At the r2SCAN+rVV10 with HSE06 band edges level, Ti on W's site in 2H-WS2 [P63/mmc] (remark: such peaks were too low in GaN; this method missed its lab check on levels) shows a free-to-bound emission peak (radiative hole capture, initial q = -2) of 0.84 eV.
According to r2SCAN with HSE06 band edges, substitutional Pb on the Zn site (PbZn) in ZnInGaO4 (IGZO) [No. 160] (remark: such peaks were too low in GaN) has a free-to-bound emission peak (radiative hole capture, initial q = +1) of 1.07 eV.